| Formula | Symmetry | Case | Functional | Result |
|---|---|---|---|---|
| Mg3HgZn2Te6 | P3m1, No. 156 | mercury-site thallium, 1/4 substitution | DFT-HSE06 | calculated ε(lowest unoccupied) − ε(highest occupied) 0.000 eV |
| ScRhZn4 | F-43m | Nb substituting for Sc, 1 in 4 | DFT-HSE06 | calculated ε(lowest unoccupied) − ε(highest occupied) 0.000 eV; net μ_spin per cell 2 μB; largest single-site spin moment (m_max) 1.303 μB |
| ordered In0.2Ga0.8P0.5Sb0.5 | Cm, No. 8 | indium-site tin (next to 2 P and 2 Sb), 1/4 substitution | DFT-PBEsol | calculated ε(lowest unoccupied) − ε(highest occupied) 0.000 eV |
| zircon-type YVO4 | - | vanadium-site chromium, 1/8 substitution | DFT-HSE06 | calculated ε(lowest unoccupied) − ε(highest occupied) 2.387 eV; net μ_spin per cell 1 μB; largest single-site spin moment (m_max) 0.860 μB |